DFT results

Q: What does r2SCAN+U give for Ba₃MnNb₂O₉ (P-3m1, trigonal) (at 300 K)?
A: The cubic-to-harmonic force ratio in percent at classical thermal displacements is 15, the four-phonon scattering as a percentage of all scattering of heat-carrying phonons is 10 and the percent of lattice heat conduction due to interband phonon tunneling is 17.

Task: estimate the HSE06 + SOC result for ZnTe (P6₄22, hexagonal).
Answer: intrinsic carrier concentration at 900 K 1.2e+16 cm^-3

Task: estimate the r²SCAN result for CoInTeO₆ (P312, trigonal) (remark: signs depend on the cell's orientation).
Answer: second-order nonlinear coefficient d22 -6.32 pm/V

Q: What does r²SCAN give for SrAg2GeS4 (I222)?
A: The Ge–S nearest-neighbor distance is 2.22 Å, the Ag–S nearest-neighbor distance is 2.50 Å and the Sr–S nearest-neighbor distance is 3.16 Å.

Task: estimate the HSE06 + SOC result for electrons in TlMo3Te3 (P63/m).
Answer: highest power factor normalised by the relaxation time at 300 K 3.5 ×10¹⁰ W/(m K² s), highest power factor normalised by the relaxation time at 600 K 4.5 ×10¹⁰ W/(m K² s) and highest power factor normalised by the relaxation time at 900 K 4.1 ×10¹⁰ W/(m K² s)

Task: estimate the r²SCAN result for Cu2HgSiTe2S2 (C2) (at 300 K).
Answer: lattice thermal conductivity κ_L 1.3 W/m·K, isotopically pure κ_ph 1.3 W/m·K, κ_lat (grain size 100 nm) 0.78 W/m·K, phonon thermal diffusivity 0.76 mm²/s, C_V 1.65 MJ/(m³ K) and heat-capacity-weighted anharmonic linewidth (% of frequency) 3.4

Q: What does r2SCAN+rVV10 give for As₂Te₅ (C2/m, monoclinic) (at 600 K)?
A: The frequency at which the normalised accumulated lattice thermal conductivity for 100 nm crystallites reaches 50% is 39 1/cm and the frequency at which the normalised accumulated lattice thermal conductivity for 100 nm crystallites reaches 90% is 124 1/cm.

Task: estimate the PBEsol+U result for BaYCuFeO₅ (P4mm, tetragonal).
Answer: C11 266 GPa, C12 159 GPa, C13 69.7 GPa, C33 133 GPa, C44 49.8 GPa and C66 120 GPa

Q: What does HSE06 + SOC give for conduction electrons in ZrNiSi (Pnma, orthorhombic)?
A: The Seebeck coefficient S at T = 900 K and doping concentration 1e+18 cm⁻³ is -40 μV/K, the Seebeck coefficient S at T = 900 K and doping concentration 1e+19 cm⁻³ is -41 μV/K, the Seebeck coefficient S at T = 900 K and doping concentration 1e+20 cm⁻³ is -48 μV/K and the Seebeck coefficient S at T = 900 K and doping concentration 1e+21 cm⁻³ is -85 μV/K.

Task: estimate the r2SCAN + SOC result for p-type transport in SrZr(BO₃)₂ (R-3, rhombohedral).
Answer: Seebeck coefficient S at T = 300 K and doping concentration 1e+18 cm⁻³ 701 μV/K, Seebeck coefficient S at T = 300 K and doping concentration 1e+19 cm⁻³ 503 μV/K, Seebeck coefficient S at T = 300 K and doping concentration 1e+20 cm⁻³ 308 μV/K and Seebeck coefficient S at T = 300 K and doping concentration 1e+21 cm⁻³ 138 μV/K

Q: What does r2SCAN + SOC give for conduction electrons in shannonite (Pb₂O(CO₃))?
A: The Seebeck coefficient S at T = 900 K and doping concentration 1e+18 cm⁻³ is -740 μV/K, the Seebeck coefficient S at T = 900 K and doping concentration 1e+19 cm⁻³ is -541 μV/K, the Seebeck coefficient S at T = 900 K and doping concentration 1e+20 cm⁻³ is -344 μV/K and the Seebeck coefficient S at T = 900 K and doping concentration 1e+21 cm⁻³ is -151 μV/K.

Q: What does r2SCAN+rVV10 give for TiSe3 (P21/m) (remark: may be too low, without LO-TO splitting)?
A: The maximum phonon frequency is 344 1/cm.